2×1-reconstructed clean Si(001), reaction SiH3Cl(g) → SiH2Cl* + H* (dissociative adsorption) at neighbouring atoms of two dimers in one row (bare Si and bare Si), 2.36 nm² cell by r2SCAN+rVV10 (remark: not checked against measurements) => adsorption energy before reaction (negative if bound) -0.48 eV